Task: estimate the r²SCAN result for OsCoBa₂O₆ (Fm-3m, no. 225) (remark: not the ground state; without LO-TO splitting).
Answer: highest zone-center phonon 711 cm-1

Q: What does HSE give for a sheet of BiTeCl?
A: The theoretical band gap is 2.41 eV.

Task: estimate the GGA-PBEsol result for SrInCuS2Se (Cmcm).
Answer: electron effective mass 0.15 m_e

Q: What does PBE0 give for PbTe (P6₃mc, no. 186) (on the lattice of HgTe) (remark: doubtful)?
A: The theoretical smallest direct gap is 1.272 eV.
Experimentally, unstrained PbTe (rocksalt, Fm-3m) has a smallest direct gap of 0.32 eV (300 K).

Task: estimate the MACE-MPA-0 (machine-learned potential) result for Ni₂RuMgC (P4/mmm, no. 123) (remark: without LO-TO splitting).
Answer: highest zone-center phonon 454 cm-1

Q: What does LDA give for NiPtCo₄Fe₄ (Amm2, no. 38)?
A: The magnetic moment is 1.65 μB/atom.

Q: What does MS-PBEl give for MoMgPb₂O₆ (C2/m, no. 12)?
A: The electron effective mass is 1.00 m_e.

Q: What does PET-MAD-S 1.6 (machine-learned potential) give for Cu3Al3SiSe8 (P-4)?
A: The shear modulus (Hill average) is 27.59 GPa, the Young's modulus (Hill average) is 71.07 GPa, the elastic constant C11 is 79.11 GPa, the elastic constant C12 is 39.07 GPa, the elastic constant C13 is 47.18 GPa and the elastic constant C33 is 78.28 GPa.